{"compound": "hexagonal CuMn4C2As", "space_group": "P-6m2", "system": "cell parameters taken from Mn4AuC2As", "method": "hybrid DFT (HSE06)", "remark": "doubtful: a control may not isolate what it is meant to, or may not be quite as described", "net moment [μB/atom]": 1.8}
{"compound": "trigonal BaGe2Te3", "space_group": "P-3m1", "system": "cell parameters taken from BaSn2Te3", "method": "DFT-PBEsol", "remark": "doubtful", "hole mass (harmonic mean over directions) [m_e]": 0.539}